DFT results

Within HSE06, B on O's site in MgO (Fm-3m) (with the pure elements as reservoirs) (remark: an unsure finite-size correction; not checked against measurements) is found to have a formation energy with Fermi level at valence band top (charge +5) of -2.19 eV. gaseous RuCl2(CO)3 (name: tricarbonyldichlororuthenium) was studied in ωB97M-V//ωB97X-D3(BJ) (remark: not checked against measurements), where its vertical ionization energy equals 9.77 eV, its adiabatic ionization energy equals 9.28 eV, its vertical electron affinity equals 2.28 eV, its adiabatic electron affinity equals 2.76 eV and its anion vertical detachment energy equals 3.19 eV. Si2H6 on an amorphous Al2O3 film surface with [OH] = 7.2 nm⁻² (coverage 0.90 per nm², intact) was studied in r²SCAN+rVV10 (remark: one small patch, and a learned potential made the glass; the surface is metastable, as it has a lower form), where its vacuum level shift on adsorption equals 0.04 eV. Within HSE06//r²SCAN+rVV10, HF-covered Ge(100), 3.1 molecules/nm² adsorbed on the clean p(2×2) buckled-dimer reconstruction (1.28 nm² cell) (remark: r2SCAN+rVV10 missed its lab check on level shifts) is found to have a highest occupied level of the slab (relative to vacuum) of -6.30 eV and a lowest unoccupied level of the slab (relative to vacuum) of -4.53 eV.